First-principles data

| Compound | System | Method | d_Si-O (new bond, final state) [Å] |
|---|---|---|---|
| α-cristobalite SiO2(101) terminated by 4.9 non-geminal single silanol groups per nm² | reaction O-Si(SiCl3)Cl2* + H2O + H2O → O-Si(SiCl3)Cl(OH)* + HCl + H2O (co-reactant's ligand exchange; following O-H* + Si2Cl6 → O-Si(SiCl3)Cl2* + HCl; the grafted Si is bonded to one O of the surface; SiCl3 = trichlorosilyl), lateral cell area of 1.63 nm² | r2SCAN+rVV10 | 1.62 |